formula, case, functional, remark, activation barrier [eV], reverse barrier [eV]
AlN(112̄0) clean surface, "reaction Si (adatom) + Al (top layer) → Si (top layer) + Al (adatom) (an adatom's exchange into the top layer), 1.07 nm² cell", r2SCAN+rVV10, not checked against measurements; its electronic state is in doubt, 1.58, 1.96